First-principles data

orthorhombic PZO (space group Pbam), lead monovacancy, Wyckoff site 4h, x = 0.19, y = 0.12, z = 0.5, growth conditions giving the lowest defect formation energy
functional: r2SCAN with HSE06 band edges
remark: further charges may be stable; The perfect crystal gains by a distortion that a defect or a carrier set off in another calculation, so it is probably unstable at 0 K, and these numbers are for the undistorted form
formation energy in the -2 charge state with the Fermi level at the valence band maximum: 3.90 eV